According to r2SCAN, an O atom (neighbours Ga at 1.85 Å (which has 5 O), Ga at 1.89 Å (5 O), Zn at 1.92 Å (5 O); 3.03 Å from the defect) at an O vacancy holding two H (charge 0; as two H on metals; the missing O was bonded to 1 Ga and 2 Zn; nearest metals Zn at 1.5 Å, Zn at 2.7 Å, Zn at 2.8 Å, Zn at 3.5 Å and Ga at 3.5 Å) in am-InGaZnO4 (remark: not checked against measurements; a learned potential made the glass; the structure isn't a minimum in HSE06; includes a lasting rearrangement of the glass; with the core hole its sign may differ) has an initial-state chemical shift of the O 1s binding energy from its mean in the defect-free film of -0.62 eV and an O 1s BE shift (initial state only, same atom, defective minus pristine) of -0.87 eV. According to r2SCAN, an O atom (bonded to 3 Zn; 3.37 Å from the defect) at an O vacancy (charge +2; the missing O was bonded to 2 Ga and 2 Zn; nearest metals Zn at 2.4 Å, Ga at 2.4 Å, Zn at 2.5 Å, Ga at 3.0 Å and Zn at 3.1 Å) in amorphous In-Ga-Zn-O (In:Ga:Zn = 1:3:6) (remark: not checked against measurements; a learned potential made the glass; without the cell's charged background, about 0.2 eV higher per unit of positive charge; with the core hole its sign may differ) has an initial-state chemical shift of the O 1s binding energy from its mean in the defect-free film of -0.55 eV and an O 1s BE shift (initial state only, same atom, defective minus pristine) of 0.14 eV. According to r2SCAN, an O atom (bonded to 1 Ga and 3 Zn; 2.87 Å from the defect) at an O vacancy holding one H (charge +1; as H on metal; the missing O was bonded to 1 In and 2 Zn; nearest metals Zn at 1.8 Å, Zn at 1.9 Å, In at 2.8 Å, Zn at 2.8 Å and Zn at 3.3 Å) in amorphous In-Ga-Zn-O (In:Ga:Zn = 1:1:2) (remark: not checked against measurements; a learned potential made the glass; without the cell's charged background, about 0.2 eV higher per unit of positive charge; with the core hole its sign may differ) has an initial-state chemical shift of the O 1s binding energy from its mean in the defect-free film of -0.17 eV and an O 1s BE shift (initial state only, same atom, defective minus pristine) of 0.00 eV. At the r2SCAN level, an O atom (bonded to 1 In and 3 Zn; 3.32 Å from the defect) at interstitial H (charge -1; as a hydroxyl; nearest metals Ga at 2.4 Å, Ga at 2.5 Å, Zn at 2.6 Å, Zn at 2.7 Å and In at 2.8 Å) in amorphous In-Ga-Zn-O (In:Ga:Zn = 1:3:2) (remark: not checked against measurements; a learned potential made the glass; metals trap two of the electrons, and in HSE06 such forms are almost never as stable as charge +1; without the cell's charged background, about 0.2 eV higher per unit of positive charge; with the core hole its sign may differ) shows an initial-state chemical shift of the O 1s binding energy from its mean in the defect-free film of -0.58 eV and an O 1s BE shift (initial state only, same atom, defective minus pristine) of -0.45 eV. At the r2SCAN level, an O atom (bonded to 2 In and 2 Zn; 2.57 Å from the defect) at an O vacancy (charge +2; the missing O was bonded to 4 In; nearest metals In at 2.1 Å, In at 2.2 Å, In at 2.4 Å, In at 2.8 Å and Zn at 3.0 Å) in amorphous In-Zn oxide (In:Zn = 1:2) (remark: not checked against measurements; a learned potential made the glass; includes a lasting rearrangement of the glass; without the cell's charged background, about 0.2 eV higher per unit of positive charge; with the core hole its sign may differ) shows an initial-state chemical shift of the O 1s binding energy from its mean in the defect-free film of 0.19 eV and an O 1s BE shift (initial state only, same atom, defective minus pristine) of 0.45 eV. At the r2SCAN level, an O atom (bonded to 2 In and 2 Zn; 2.70 Å from the defect) at an O vacancy (charge 0; the missing O was bonded to 2 In and 1 Zn; nearest metals In at 1.4 Å, In at 2.1 Å, Zn at 2.2 Å, In at 3.2 Å and Zn at 3.3 Å) in amorphous In-Ga-Zn-O (In:Ga:Zn = 5:1:3) (remark: not checked against measurements; a learned potential made the glass; with the core hole its sign may differ) shows an initial-state chemical shift of the O 1s binding energy from its mean in the defect-free film of 0.07 eV and an O 1s BE shift (initial state only, same atom, defective minus pristine) of 0.23 eV. At the r2SCAN level, an O atom (bonded to 1 In and 2 Ga; 3.93 Å from the defect) at an O vacancy holding two H (charge 0; as two H on metals; the missing O was bonded to 3 In; nearest metals In at 1.9 Å, In at 2.2 Å, In at 2.3 Å, Zn at 2.9 Å and Zn at 3.2 Å) in amorphous In-Ga-Zn-O (In:Ga:Zn = 4:2:3) (remark: not checked against measurements; a learned potential made the glass; with the core hole its sign may differ) shows an initial-state chemical shift of the O 1s binding energy from its mean in the defect-free film of -0.34 eV and an O 1s BE shift (initial state only, same atom, defective minus pristine) of -0.16 eV. At the r2SCAN level, an O atom (bonded to 1 Ga and 3 Zn; 2.60 Å from the defect) at interstitial H (charge -1; as H on metal; nearest metals Zn at 1.7 Å, Zn at 1.8 Å, Zn at 1.9 Å, Ga at 3.1 Å and Ga at 3.5 Å) in amorphous Ga-Zn-O with Ga:Zn = 2:1 (remark: not checked against measurements; a learned potential made the glass; usually not the lowest form at this charge; includes a lasting rearrangement of the glass; without the cell's charged background, about 0.2 eV higher per unit of positive charge; with the core hole its sign may differ) shows an initial-state chemical shift of the O 1s binding energy from its mean in the defect-free film of -0.12 eV and an O 1s BE shift (initial state only, same atom, defective minus pristine) of 0.17 eV. According to r2SCAN, an O atom (neighbours Zn at 1.93 Å (which has 4 O), Zn at 1.95 Å (3 O), In at 2.06 Å (4 O); 3.0 Å from the defect) at an O vacancy holding one H (charge -1; as H on metal; the missing O was bonded to 1 In, 1 Ga and 1 Zn; nearest metals Ga at 1.8 Å, Zn at 2.1 Å, In at 2.7 Å, In at 3.0 Å and Zn at 3.0 Å) in amorphous In-Ga-Zn oxide (In:Ga:Zn = 5:1:6) (remark: not checked against measurements; a learned potential made the glass; it may ionize in a larger cell; metals trap two of the electrons, and in HSE06 such forms are almost never as stable as charge +1; includes a lasting rearrangement of the glass; without the cell's charged background, about 0.2 eV higher per unit of positive charge; with the core hole its sign may differ) has an initial-state chemical shift of the O 1s binding energy from its mean in the defect-free film of 0.26 eV and an O 1s BE shift (initial state only, same atom, defective minus pristine) of 0.19 eV. According to r2SCAN, an O atom (neighbours Ga at 1.83 Å (which has 4 O), Zn at 1.95 Å (4 O), Zn at 1.98 Å (4 O); 2.85 Å from the defect) at an O vacancy holding one H (charge -1; as H on metal; the missing O was bonded to 1 In, 2 Ga and 1 Zn; nearest metals Zn at 1.5 Å, Ga at 1.8 Å, Ga at 2.1 Å, Zn at 2.6 Å and In at 3.6 Å) in amorphous In-Ga-Zn-O (In:Ga:Zn = 2:3:1) (remark: not checked against measurements; a learned potential made the glass; metals trap two of the electrons, and in HSE06 such forms are almost never as stable as charge +1; without the cell's charged background, about 0.2 eV higher per unit of positive charge; with the core hole its sign may differ) has an initial-state chemical shift of the O 1s binding energy from its mean in the defect-free film of -0.34 eV and an O 1s BE shift (initial state only, same atom, defective minus pristine) of -0.96 eV. At the r2SCAN level, an O atom (bonded to 1 In, 1 Ga and 2 Zn; 3.76 Å from the defect) at interstitial H (charge -1; as a hydroxyl; nearest metals Zn at 2.3 Å, Zn at 2.5 Å, In at 2.8 Å, In at 2.8 Å and Zn at 2.9 Å) in amorphous In-Ga-Zn oxide (In:Ga:Zn = 3:1:2) (remark: not checked against measurements; a learned potential made the glass; it may ionize in a larger cell; metals trap two of the electrons, and in HSE06 such forms are almost never as stable as charge +1; without the cell's charged background, about 0.2 eV higher per unit of positive charge; with the core hole its sign may differ) shows an initial-state chemical shift of the O 1s binding energy from its mean in the defect-free film of 0.11 eV and an O 1s BE shift (initial state only, same atom, defective minus pristine) of -0.14 eV. At the r2SCAN level, an O atom (bonded to 1 In and 2 Ga; 2.95 Å from the defect) at an O vacancy holding one H (charge +1; as H on metal; the missing O was bonded to 1 In, 1 Ga and 1 Zn; nearest metals Ga at 1.7 Å, Zn at 2.1 Å, In at 2.1 Å, In at 3.6 Å and In at 3.8 Å) in amorphous In-Ga-Zn oxide (In:Ga:Zn = 2:1:1) (remark: not checked against measurements; a learned potential made the glass; without the cell's charged background, about 0.2 eV higher per unit of positive charge; with the core hole its sign may differ) shows an initial-state chemical shift of the O 1s binding energy from its mean in the defect-free film of 0.39 eV and an O 1s BE shift (initial state only, same atom, defective minus pristine) of 0.09 eV. At the r2SCAN level, an O atom (bonded to 1 Ga and 3 Zn; 2.69 Å from the defect) at an O vacancy (charge +2; the missing O was bonded to 3 Ga and 1 Zn; nearest metals Ga at 2.1 Å, Ga at 2.3 Å, Ga at 2.8 Å, Zn at 2.9 Å and Ga at 3.1 Å) in amorphous Ga-Zn-O with Ga:Zn = 5:1 (remark: not checked against measurements; a learned potential made the glass; includes a lasting rearrangement of the glass; without the cell's charged background, about 0.2 eV higher per unit of positive charge; with the core hole its sign may differ) shows an initial-state chemical shift of the O 1s binding energy from its mean in the defect-free film of 0.05 eV and an O 1s BE shift (initial state only, same atom, defective minus pristine) of 0.27 eV. According to r2SCAN, an O atom (bonded to 1 In and 2 Ga; 3.76 Å from the defect) at interstitial H (charge -1; as a hydroxyl; nearest metals Zn at 2.5 Å, In at 2.7 Å, Zn at 2.7 Å, In at 3.0 Å and Ga at 3.1 Å) in amorphous In-Ga-Zn oxide (In:Ga:Zn = 2:2:1) (remark: not checked against measurements; a learned potential made the glass; metals trap two of the electrons, and in HSE06 such forms are almost never as stable as charge +1; without the cell's charged background, about 0.2 eV higher per unit of positive charge; with the core hole its sign may differ) has an initial-state chemical shift of the O 1s binding energy from its mean in the defect-free film of 0.15 eV and an O 1s BE shift (initial state only, same atom, defective minus pristine) of 0.07 eV. According to r2SCAN, an O atom (bonded to 2 In and 1 Ga; 3.94 Å from the defect) at interstitial H (charge -1; as a hydroxyl; nearest metals Zn at 2.4 Å, Ga at 2.5 Å, In at 2.7 Å, In at 2.7 Å and In at 2.7 Å) in amorphous In-Ga-Zn oxide (In:Ga:Zn = 2:1:3) (remark: not checked against measurements; a learned potential made the glass; metals trap two of the electrons, and in HSE06 such forms are almost never as stable as charge +1; includes a lasting rearrangement of the glass; without the cell's charged background, about 0.2 eV higher per unit of positive charge; with the core hole its sign may differ) has an initial-state chemical shift of the O 1s binding energy from its mean in the defect-free film of -0.32 eV and an O 1s BE shift (initial state only, same atom, defective minus pristine) of -0.37 eV. According to r2SCAN, an O atom (bonded to 2 In and 1 Ga; 3.04 Å from the defect) at an O vacancy (charge +2; the missing O was bonded to 3 In and 1 Ga; nearest metals In at 2.1 Å, Ga at 2.1 Å, In at 2.4 Å, In at 2.7 Å and Ga at 3.1 Å) in amorphous In-Ga oxide (In:Ga = 2:1) (remark: not checked against measurements; a learned potential made the glass; without the cell's charged background, about 0.2 eV higher per unit of positive charge; with the core hole its sign may differ) has an initial-state chemical shift of the O 1s binding energy from its mean in the defect-free film of -0.08 eV and an O 1s BE shift (initial state only, same atom, defective minus pristine) of 0.07 eV.